Computed values

With PET-OMat-S (machine-learned potential), we obtain for Ag1 Mo4 Pt3 in Cmm2 (remark: without LO-TO splitting) a highest phonon wavenumber at q = 0 (without LO–TO splitting) of 221 cm-1.
With r2SCAN, we obtain for Ni1 P1 Sn1 in F4̄3m (remark: without LO-TO splitting) a highest phonon wavenumber at q = 0 (without LO–TO splitting) of 188 cm-1.
With PBEsol, we obtain for Hg1 In4 S1 Sb4 in R3m ([11̄00] axis strained uniaxially by +2%) (remark: without LO-TO splitting) a highest phonon wavenumber at q = 0 (without LO–TO splitting) of 291 cm-1.
Calculations on Al1 Ca1 Mg1 in Imma with SevenNet-0 (machine-learned potential) (remark: without LO-TO splitting) yield a highest phonon wavenumber at q = 0 (without LO–TO splitting) of 263 cm-1.
With PET-MAD-S 1.6 (machine-learned potential), we obtain for alpha-Ta2C in P-3m1 (remark: without LO-TO splitting) a highest phonon wavenumber at q = 0 (without LO–TO splitting) of 607 cm-1.
Calculations on ordered Hg₀.₂₅Cd₀.₇₅S₀.₅Se₀.₅ in R3m with r2SCAN (remark: without LO-TO splitting) yield a highest phonon wavenumber at q = 0 (without LO–TO splitting) of 281 cm-1.
With LDA, we obtain for Bi1 In1 Se3 in R3m (pressure: 3 GPa) (remark: without LO-TO splitting) a highest phonon wavenumber at q = 0 (without LO–TO splitting) of 195 cm-1.
With MACE-MPA-0 (machine-learned potential), we obtain for Cu3 V1 in Pm3̄m (remark: without LO-TO splitting) a highest phonon wavenumber at q = 0 (without LO–TO splitting) of 208 cm-1.
With r2SCAN, we obtain for Cu3 Se2 Ta1 Te2 in Cmm2 (remark: without LO-TO splitting) a highest phonon wavenumber at q = 0 (without LO–TO splitting) of 275 cm-1.
Calculations on ordered AgScS₁.₅Se₀.₅ in C2 (ε_biax = +2% in the (001) plane, all other strains zero) with PBEsol (remark: without LO-TO splitting) yield a highest phonon wavenumber at q = 0 (without LO–TO splitting) of 331 cm-1.
Calculations on ordered CuIn₀.₅Al₀.₅Te₂ in I4̄2m with PET-OMAD-S+D3(BJ) (machine-learned potential) (remark: without LO-TO splitting) yield a highest phonon wavenumber at q = 0 (without LO–TO splitting) of 339 cm-1.
Calculations on F1 H2 Li3 in Immm with PBE0-1/3+SOC (remark: without LO-TO splitting) yield a highest phonon wavenumber at q = 0 (without LO–TO splitting) of 1051 cm-1.
Calculations on Ga2 N4 Sc1 Y1 in P4mm with AM05 (remark: without LO-TO splitting) yield a highest phonon wavenumber at q = 0 (without LO–TO splitting) of 770 cm-1.
With PET-MAD-S 1.6 (machine-learned potential), we obtain for Pb3 S3 Se2 Sn2 in R3m (remark: without LO-TO splitting) a highest phonon wavenumber at q = 0 (without LO–TO splitting) of 242 cm-1.
Calculations on O2 Sb1 Sc4 Te1 in P6̄m2 with SevenNet-0 (machine-learned potential) (remark: without LO-TO splitting) yield a highest phonon wavenumber at q = 0 (without LO–TO splitting) of 334 cm-1.
Calculations on Nb2V3Al in R-3m (+1.2% biaxial strain in the (11-20) plane) with HSE06 (remark: without LO-TO splitting) yield a highest phonon wavenumber at q = 0 (without LO–TO splitting) of 439 cm-1.
With PET-OMat-S (machine-learned potential), we obtain for Cr1 Nb3 Ru4 in Im3̄m (remark: without LO-TO splitting) a highest phonon wavenumber at q = 0 (without LO–TO splitting) of 233 cm-1.
Calculations on In3GaAlN5 in R3m with PBEsol (remark: without LO-TO splitting) yield a highest phonon wavenumber at q = 0 (without LO–TO splitting) of 759 cm-1.
Calculations on Ba2 O7 Ta2 in Imma (strained +1.2% in shear between [001] and [010]) with r2SCAN (remark: without LO-TO splitting) yield a highest phonon wavenumber at q = 0 (without LO–TO splitting) of 850 cm-1.
Calculations on Ag2 Cd1 Ge1 Se2 Te2 in C2 ([010] axis strained uniaxially by +1%) with r2SCAN (remark: without LO-TO splitting) yield a highest phonon wavenumber at q = 0 (without LO–TO splitting) of 253 cm-1.
With PBEsol, we obtain for K2TeBr4I2 in I4/m (+1.5% biaxial strain in the (001) plane) (remark: without LO-TO splitting) a highest phonon wavenumber at q = 0 (without LO–TO splitting) of 181 cm-1.
Calculations on Al2 Cu1 Pd1 Sc2 in C2/m with PBEsol (remark: without LO-TO splitting) yield a highest phonon wavenumber at q = 0 (without LO–TO splitting) of 421 cm-1.
Calculations on cubic Laves phase TaCr₂ (+0.75% biaxial strain parallel to (111)) with PET-OMat-S (machine-learned potential) (remark: without LO-TO splitting) yield a highest phonon wavenumber at q = 0 (without LO–TO splitting) of 398 cm-1.
With HSE06, we obtain for Mg1 O1 Sc1 Y2 in P4/mmm (remark: without LO-TO splitting) a highest phonon wavenumber at q = 0 (without LO–TO splitting) of 360 cm-1.
Calculations on ordered Mg₀.₂₅Zn₀.₇₅S₀.₅Se₀.₅ in R3m (uniaxial ε_[0001] = +1%, ε_⊥ = 0) with r2SCAN (remark: without LO-TO splitting) yield a highest phonon wavenumber at q = 0 (without LO–TO splitting) of 373 cm-1.
Calculations on SnSi7 in Amm2 (+1.5% uniaxial strain along [001]) with r2SCAN (remark: without LO-TO splitting) yield a highest phonon wavenumber at q = 0 (without LO–TO splitting) of 492 cm-1.
Calculations on Al1 B1 Ga3 P5 in Imm2 with PBEsol (remark: without LO-TO splitting) yield a highest phonon wavenumber at q = 0 (without LO–TO splitting) of 624 cm-1.
Calculations on Al2 C1 In1 N1 O1 in R3̄m with MACE-MPA-0 (machine-learned potential) (remark: without LO-TO splitting) yield a highest phonon wavenumber at q = 0 (without LO–TO splitting) of 696 cm-1.
With HSEsol, we obtain for Cr1 Mn1 V4 in P4/mmm (remark: without LO-TO splitting) a highest phonon wavenumber at q = 0 (without LO–TO splitting) of 366 cm-1.
With r2SCAN, we obtain for Ir1 Mo1 Ta2 in Fm3̄m (remark: without LO-TO splitting) a highest phonon wavenumber at q = 0 (without LO–TO splitting) of 233 cm-1.
With PET-OMat-S (machine-learned potential), we obtain for Ga2 Pt1 Ru1 in P4/mmm (remark: without LO-TO splitting) a highest phonon wavenumber at q = 0 (without LO–TO splitting) of 220 cm-1.
With r2SCAN, we obtain for In1 Sb1 Sn1 in P6₃mc (remark: without LO-TO splitting) a highest phonon wavenumber at q = 0 (without LO–TO splitting) of 135 cm-1.